trigonal As2Ga3Sb [P3m1], on the lattice of In3As2Sb | GGA-PBEsol | shear modulus (Hill average): 25.17 GPa | Young's modulus (Hill average): 52.11 GPa | elastic constant C11: 52.97 GPa | elastic constant C12: 3.56 GPa | elastic constant C13: -0.49 GPa | elastic constant C33: 56.94 GPa
SbGa3Al2N6 [Cm] | HSE06@PBE | theoretical band gap: 0.96 eV
rutile vanadium dioxide [P42/mnm] | GGA-PBEsol | density of states within about 0.2 eV of the Fermi level: 0.507 states/eV per atom | spin polarisation near the Fermi level: 82.88 % | largest spin moment on one atom: 1.016 μB
NiAs-type chromium monotelluride, -2.4% biaxial strain in the (11-20) plane | GGA-PBEsol | net moment: 1.61 μB/atom; vs experimental value: unstrained CrTe (P63/mmc): saturation moment per atom = 1.25 μB (0 K)